Calculated properties

We ran hybrid DFT (HSE06) on substitutional Bi on the Hg site (Bi(Hg)) in cinnabar-type HgSe (#154) (1 of 12 replaced) (remark: doubtful: it includes the strain energy of another functional's geometry) and found that its substitution energy is 1.0 eV.
We ran DFT (LDA) on As substituting for Se in Zn3SSe2 (I-4m2) (1 in 10) (remark: doubtful: the moment doesn't fit the electron count, so bands are partly filled on this k-mesh) and found that its net spin moment of the cell is 0.864 μB and its largest spin moment on one atom is 0.296 μB.
When a neutral Si vacancy (next to 3 Ni and 6 Ta) in TaNiSi (P-62m) (27-atom cell) is calculated with DFT (r2SCAN), the density of states within about 0.4 eV of the Fermi level is 0.652 states/eV per atom.
We ran vdW-DF3-opt1 on the Zr₂Ti₂C₃(010) surface (#12) (d_slab = 6.5 Å) and found that its density of states within about 0.2 eV of the Fermi level is 0.706 states/eV per atom.
We ran BEEF-vdW on a (110) film of VMnAl2 (about 12 Å thick) (remark: doubtful) and found that its largest spin moment on one atom is 2.101 μB.
We ran DFT (r2SCAN) on Cl substituting for Te (next to 4 Cd) in Cd3Hg2Te5 (Cm) (1 in 15) and found that its substitution energy is 0.2 eV.
We ran HISS+SOC on the (010) surface of BaPbHgO2Br2 (Cm) (10.3 Å film) and found that its theoretical smallest direct gap is 4.084 eV.
When an ultrathin sheet of Hf₂ZrSe₆ is calculated with DFT-PBEsol, the electron affinity is 5.1 eV.